crystal, system, functional, remark, result
isolated neutral Co–Rh diatomic system, "state: lowest found, energy reference: free atoms", scalar-relativistic CCSD(T), "not checked against measurements; less sure, as one determinant describes the pair poorly", interaction energy (1.3 Å apart) 23.30 eV; interaction energy (1.4 Å apart) 13.13 eV; interaction energy (1.6 Å apart) 3.363 eV; interaction energy (1.8 Å apart) -0.790 eV; interaction energy (2 Å apart) -1.954 eV
an isolated pair of neutral Ne and Mn atoms, "lowest electronic state found, relative to the separate atoms", scalar-relativistic MP2, not checked against measurements, interaction energy (0.9 Å apart) 72.04 eV; interaction energy (1 Å apart) 47.34 eV; interaction energy (1.1 Å apart) 30.64 eV; interaction energy (1.2 Å apart) 20.08 eV; interaction energy (1.3 Å apart) 13.16 eV; interaction energy (1.4 Å apart) 8.514 eV
isolated neutral Si–Pd diatomic system, "state: lowest found, energy reference: free atoms", scalar-relativistic Hartree-Fock, not checked against measurements, interaction energy (1.8 Å apart) 0.728 eV; interaction energy (2 Å apart) -0.575 eV
isolated neutral Cu–Xe diatomic system, "state: lowest found, energy reference: free atoms", scalar-relativistic Hartree-Fock, not checked against measurements, interaction energy (2.2 Å apart) 1.903 eV; interaction energy (2.4 Å apart) 1.209 eV; interaction energy (2.6 Å apart) 0.858 eV
isolated neutral Zn–Pd diatomic system, "state: lowest found, energy reference: free atoms", scalar-relativistic PBE0, not checked against measurements, interaction energy (2.2 Å apart) -1.032 eV
isolated neutral Ti–Y diatomic system, "state: lowest found, energy reference: free atoms", scalar-relativistic ωB97M-V, not checked against measurements, interaction energy (2 Å apart) 0.585 eV; interaction energy (2.2 Å apart) 0.174 eV
an isolated pair of neutral Mn and Kr atoms, "lowest electronic state found, relative to the separate atoms", scalar-relativistic r2SCAN, not checked against measurements, interaction energy (2 Å apart) 2.713 eV; interaction energy (2.2 Å apart) 1.476 eV; interaction energy (2.4 Å apart) 0.871 eV; interaction energy (2.6 Å apart) 0.546 eV; interaction energy (2.8 Å apart) 0.352 eV; interaction energy (3 Å apart) 0.227 eV
isolated neutral He–Sr diatomic system, "state: lowest found, energy reference: free atoms", scalar-relativistic PBE0, not checked against measurements, interaction energy (0.3 Å apart) 683.6 eV; interaction energy (0.35 Å apart) 495.6 eV; interaction energy (0.4 Å apart) 368.6 eV; interaction energy (0.45 Å apart) 277.2 eV; interaction energy (0.5 Å apart) 210.3 eV; interaction energy (0.6 Å apart) 125.1 eV
isolated neutral Ne–Re diatomic system, "state: lowest found, energy reference: free atoms", scalar-relativistic ωB97M-V, "not checked against measurements; lacks spin-orbit coupling, which matters here", interaction energy (1.5 Å apart) 10.12 eV; interaction energy (1.6 Å apart) 7.196 eV; interaction energy (1.8 Å apart) 3.450 eV; interaction energy (2 Å apart) 1.791 eV; interaction energy (2.2 Å apart) 0.985 eV; interaction energy (2.4 Å apart) 0.552 eV
isolated neutral Al–Sb diatomic system, "state: lowest found, energy reference: free atoms", scalar-relativistic r2SCAN, not checked against measurements, interaction energy (2 Å apart) 0.177 eV; interaction energy (2.2 Å apart) -1.308 eV; interaction energy (2.4 Å apart) -1.869 eV
isolated neutral Ni–Zn diatomic system, "state: lowest found, energy reference: free atoms", scalar-relativistic r2SCAN, not checked against measurements, interaction energy (1.2 Å apart) 33.94 eV; interaction energy (1.3 Å apart) 20.80 eV; interaction energy (1.4 Å apart) 12.61 eV; interaction energy (1.5 Å apart) 7.504 eV; interaction energy (1.6 Å apart) 4.337 eV; interaction energy (1.8 Å apart) 1.040 eV
isolated neutral Cr–I diatomic system, "state: lowest found, energy reference: free atoms", scalar-relativistic ωB97M-V, not checked against measurements, interaction energy (2.2 Å apart) -2.083 eV
isolated neutral Rh–Bi diatomic system, "state: lowest found, energy reference: free atoms", scalar-relativistic MP2, "not checked against measurements; lacks spin-orbit coupling, which matters here", interaction energy (1.2 Å apart) 133.9 eV; interaction energy (1.3 Å apart) 86.53 eV; interaction energy (1.4 Å apart) 54.86 eV; interaction energy (1.5 Å apart) 33.59 eV; interaction energy (1.6 Å apart) 19.51 eV
isolated neutral P–Nb diatomic system, "state: lowest found, energy reference: free atoms", scalar-relativistic CCSD(T), not checked against measurements, interaction energy (0.25 Å apart) 6857.0 eV; interaction energy (0.3 Å apart) 4480.9 eV; interaction energy (0.35 Å apart) 3103.5 eV; interaction energy (0.4 Å apart) 2239.7 eV; interaction energy (0.45 Å apart) 1614.6 eV; interaction energy (0.5 Å apart) 1173.1 eV
an isolated pair of neutral Ar and Sc atoms, "lowest electronic state found, relative to the separate atoms", scalar-relativistic CCSD(T), not checked against measurements, interaction energy (1.8 Å apart) 5.369 eV; interaction energy (2 Å apart) 2.617 eV; interaction energy (2.2 Å apart) 1.348 eV; interaction energy (2.4 Å apart) 0.753 eV; interaction energy (2.6 Å apart) 0.466 eV; interaction energy (2.8 Å apart) 0.309 eV
isolated neutral Ge–Hg diatomic system, "state: lowest found, energy reference: free atoms", scalar-relativistic PBE0, not checked against measurements, interaction energy (0.35 Å apart) 8830.9 eV; interaction energy (0.4 Å apart) 6070.4 eV; interaction energy (0.45 Å apart) 4290.7 eV; interaction energy (0.5 Å apart) 3068.9 eV; interaction energy (0.6 Å apart) 1613.8 eV; interaction energy (0.7 Å apart) 910.3 eV